trigonal CaZn2N2 (space group P-3m1, no. 164) by r2SCAN => volume 12 Å3/atom
tetragonal Ti3NbCo8 (space group P-4m2, no. 115), +2% strain applied along the [110] axis by PBEsol => volume 12 Å3/atom